Computed values

According to PBEsol ΔSCF on r²SCAN+rVV10 geometries, a C atom (bonded to 3 H and C; one of 3 alike) of intact adsorbed (3-aminopropyl)triethoxysilane on amorphous SiO2 with 4.1 F per nm² (coverage 0.69 per nm²) (remark: its lab check passed, but had no case like this; one small patch, and a learned potential made the glass; the surface is metastable, as it has a lower form) has a core-level C 1s binding energy (from the vacuum level of the adsorbate-free surface, calibrated to one measured line) of 290.93 eV.